According to HSE, near-interface C_O in an a-HfO<sub>2</sub>/a-InGaZnO<sub>4</sub> stack (distance from interface 2 into the amorphous InGaZnO<sub>4</sub>: 3.7 Å) (remark: one site in one model; shallow levels aren't counted; includes a wider rearrangement of the stack) has a Fermi-level-independent charge state in the band gap of amorphous InGaZnO<sub>4</sub> of 6 e. According to r²SCAN, C on O's site with added F near the interface of amorphous SiO2 on amorphous InGaZnO4 (1.7 Å into the amorphous InGaZnO4 from interface 1) (remark: one site in one model; shallow levels aren't counted; includes a wider rearrangement of the stack) has a Fermi-level-independent charge state in the band gap of amorphous InGaZnO<sub>4</sub> of 5 e. At the TASK level, near-interface Al_Ga in an a-Al<sub>2</sub>O<sub>3</sub>/a-InGaZnO<sub>4</sub> stack (distance from interface 2 into the amorphous InGaZnO<sub>4</sub>: 2.6 Å) (remark: one site in one model; shallow levels aren't counted) shows a Fermi-level-independent charge state in the band gap of amorphous InGaZnO<sub>4</sub> of 0.00 e.